A pair made of Sc on the Hf site and F on the O site in ordered Hf₀.₅Zr₀.₅O₂ (Pc) (polar orthorhombic phase, Hf and Zr in alternate (001) planes, charge +1, spin 1/2, on the O site with 2 Hf and 1 Zr at a mean 2.11 Å, about C1 symmetry, nucleus: Hf with 7 O at 2.02 to 2.26 Å, 3.18 Å from the atom with the most spin) was studied in DD-PBE0 on HSE06 geometries (remark: a lower, rearranged state exists; the isotropic part lacks core polarization), where its isotropic hyperfine coupling constant of ¹⁷⁷Hf equals -1.77 MHz and its ¹⁷⁷Hf anisotropic hyperfine parameter b (A∥ = a + 2b) equals 0.25 MHz.
Hf on Al's site next to a vacancy of Al in alpha-Al2O3 (R-3c) (charge +1, spin 3/2, about C1 symmetry, nucleus: Hf with 6 O at 1.92 to 2.25 Å, part of the defect, 4.34 Å from the atom with the most spin) was studied in r²SCAN on HSE06 geometries (remark: the ground state is unsure; the isotropic part lacks core polarization), where its isotropic hyperfine coupling constant of ¹⁷⁷Hf equals -0.64 MHz and its ¹⁷⁷Hf anisotropic hyperfine parameter b (A∥ = a + 2b) equals 0.16 MHz.
N on O's site next to Sn on Hf's site in monoclinic HfO2 (P21/c) (charge 0, spin 1/2, on the O site with 3 Hf at a mean 2.08 Å, about C1 symmetry, nucleus: Hf with 6 O at 2.03 to 2.23 Å and 1 N at 2.16 Å, 2.16 Å from the atom with the most spin) was studied in HSE06 (remark: this charge is never the stable one; the isotropic part lacks core polarization), where its isotropic hyperfine coupling constant of ¹⁷⁷Hf equals -23.9 MHz and its ¹⁷⁷Hf anisotropic hyperfine parameter b (A∥ = a + 2b) equals -0.95 MHz.
Within HSE06, a pair made of a vacancy on the O sublattice and B on the Si site in hafnon (hafnium(IV) silicate) (charge +2, spin 1/2, about Cs symmetry, nucleus: Hf with 7 O at 2.08 to 2.25 Å, 2.25 Å from the atom with the most spin) (remark: the isotropic part lacks core polarization) is found to have an isotropic hyperfine coupling constant of ¹⁷⁷Hf of -16.6 MHz and a ¹⁷⁷Hf anisotropic hyperfine parameter b (A∥ = a + 2b) of -0.84 MHz.